| formula | space group | functional | cell volume per atom [Å³ per atom] |
|---|---|---|---|
| Ga2IrLa6 | No. 38 | r2SCAN | 29 |
| Ra2HIO6 | No. 8 | r2SCAN | 16 |
| Y5IrIn2 | Pnma | r2SCAN | 27 |
| C11H18EuI2N4O3 | No. 2 | r²SCAN+rVV10 | 11 |
| CsPb2VBr8 | P-1 | r²SCAN+U+rVV10 | 33 |
| CuRh2Ta | No. 225 | r2SCAN | 14 |
| Cu6Pd6La | No. 71 | r2SCAN | 15 |
| GaRu2ScC | No. 63 | r2SCAN | 14 |
| NiCu2O4 | No. 12 | r²SCAN+U | 11 |
| Zn3AgCa | No. 107 | r2SCAN | 19 |
| MnRbPO4 | No. 4 | r²SCAN+U | 16 |
| Pt6HfSb | No. 123 | r2SCAN | 16 |